At the optPBE-vdW level, PtCd₁₅ in P-6m2 shows an average volume per atom of 22 Å3/atom. According to rVV10, AsSb₂Te₄ in R-3m has a softest optical mode frequency at q = 0 (negative if unstable) of 39.30 1/cm. According to HSE06 hybrid DFT, Ag₇Ga in Fmmm has a softest optical mode frequency at q = 0 (negative if unstable) of 53.96 1/cm. At the HSE06 hybrid DFT level, Mn₅Al₆ in Immm (remark: doubtful) shows an average volume per atom of 16 Å3/atom. At the r2SCAN meta-GGA level, RuPt6Ag3 in P3m1 shows a density of electronic states g(E) within roughly 0.2 eV on either side of the Fermi level of 0.898 states/eV per atom. According to HSE06 hybrid DFT, CaMn2P2 in I4/mmm (-0.5% biaxial strain in the (001) plane) has a calculated energy band gap of 0.0 eV. At the GGA-PBEsol level, Co₃PtCu₄ in P2/m (+1.6% (001) biaxial strain) shows a magnetization M of 0.6 μ_B/atom. At the vdW-DF-cx level, K₃RhClF₅ in Cm (remark: doubtful) shows an effective mass of electrons of 3.84 m₀. According to PET-MAD-S 1.6 (machine-learned potential), Ag2SiTe3 in Imm2 (+0.75% uniaxial strain along [100]) has an E_strained − E_unstrained of 0.079 meV per atom and a uniaxial stress (tension positive) of 0.159 GPa. According to HSE06 hybrid DFT, InGa6As3Sb4 in R3m (remark: doubtful: it includes the strain energy of another functional's geometry) has a formation enthalpy of -0.3 eV/atom. At the GGA-PBEsol level, GaCoF₆ in R-3 (under 10 GPa pressure) shows a magnetization M of 0.5 μ_B/atom. At the PET-OMat-S (machine-learned potential) level, SrPd₂AsP₃ in Imm2 ((010) plane strained biaxially by +1.6%, remaining dimensions unchanged) shows an E_strained − E_unstrained of 6.026 meV per atom and a ⟨σ_∥⟩ (tension positive) of 2.797 GPa.